Simulation summary

When the (001) face of monoclinic MnPt2Cu6 intermetallic in C2/m (11.1 Å thick) is calculated with r2SCAN meta-GGA (remark: not the ground state), the avg. NN distance rNN is 2.529 Å, the geometric slab thickness excluding atomic radii is 9.296 Å and the shortest nearest-neighbor distance is 2.483 Å.
We ran DFT (PBEsol) on the (100) face of monoclinic Fe5Pt5Pd2 intermetallic in C2/m (18.1 Å thick) and found that its avg. NN distance rNN is 2.578 Å, its geometric slab thickness excluding atomic radii is 16.66 Å and its shortest nearest-neighbor distance is 2.462 Å.
When the (100) face of monoclinic Sc3Zn7Ga2 intermetallic in C2/m (4.2 Å thick) is calculated with r2SCAN meta-GGA, the avg. NN distance rNN is 2.550 Å, the geometric slab thickness excluding atomic radii is 2.760 Å and the shortest nearest-neighbor distance is 2.400 Å.
When monoclinic potassium manganese fluoride KMnF3(001) in P21/m (8.8 Å thick) is calculated with DFT (PBEsol) (remark: not the ground state), the avg. NN distance rNN is 2.144 Å, the geometric slab thickness excluding atomic radii is 7.884 Å and the shortest nearest-neighbor distance is 1.929 Å.
When an atomically thin sheet of orange HgI2 in I41/amd (2 ML) is calculated with HSE06+D3, the avg. NN distance rNN is 2.813 Å, the thickness excluding van der Waals radii is 12.88 Å and the mean spacing of neighbouring layers is 6.294 Å.
When β-ZnMoO4(001) (7.3 Å thick) is calculated with HSE06 hybrid DFT, the avg. NN distance rNN is 1.798 Å, the geometric slab thickness excluding atomic radii is 7.019 Å and the shortest nearest-neighbor distance is 1.706 Å.
When monoclinic magnesium yttrium telluride MgY2Te4(010) in C2/m (6.4 Å thick) is calculated with HSE06 hybrid DFT, the avg. NN distance rNN is 2.875 Å, the geometric slab thickness excluding atomic radii is 5.207 Å and the shortest nearest-neighbor distance is 2.719 Å.
We ran DFT (PBEsol) on the (100) surface of B19 TiPd in Pmma (6.8 Å film) and found that its avg. NN distance rNN is 2.652 Å, its geometric slab thickness excluding atomic radii is 4.535 Å and its shortest nearest-neighbor distance is 2.619 Å.
We ran DFT (PBEsol) on wurtzite LiBr(10-10) (10.7 Å thick) and found that its avg. NN distance rNN is 2.455 Å, its geometric slab thickness excluding atomic radii is 8.592 Å and its shortest nearest-neighbor distance is 2.392 Å.
When hexagonal barium ruthenium nitride Ba3RuN3(0001) in P63/m (8.2 Å thick) is calculated with r2SCAN meta-GGA, the avg. NN distance rNN is 2.229 Å, the geometric slab thickness excluding atomic radii is 5.436 Å and the shortest nearest-neighbor distance is 1.804 Å.
We ran r2SCAN meta-GGA on the (100) face of orthorhombic CaAu2Al intermetallic in Pnma (7.5 Å thick) and found that its avg. NN distance rNN is 2.679 Å, its geometric slab thickness excluding atomic radii is 6.176 Å and its shortest nearest-neighbor distance is 2.533 Å.
When the (001) face of monoclinic CrPd2Au6 intermetallic in C2/m (6.1 Å thick) is calculated with r2SCAN meta-GGA (remark: not the ground state), the avg. NN distance rNN is 2.798 Å, the geometric slab thickness excluding atomic radii is 4.038 Å and the shortest nearest-neighbor distance is 2.763 Å.